Calculated properties

Within HSE06 ΔSCF on r²SCAN+rVV10 geometries, a C atom (in C3H7O2Si; bonded to 3 H and Si; one of 2 alike) of the adsorbed product of the step O-SiMe2(NMe2)* + HCOOH → O-SiMe2(O2CH)* + HNMe2 (earlier: SiMe2(NMe2)2 binds at O-H and loses NMe2 as HNMe2) on low-cristobalite SiO2 (101) facet terminated by single silanols at 4.9/nm² (surface coverage 0.61 nm⁻²) (remark: its lab check passed, but had no case like this; the product may have lower forms) is found to have an EB(C 1s) (adsorbate-free surface E_vac = 0, calibrated to one experimental line) of 290.12 eV.